Within PBEsol, Pd2Ge2SeS (No. 4) is found to have a ΔH_mix relative to PdGeS (Pca21) and PdGeSe (Pca21) of 9.484 meV per atom.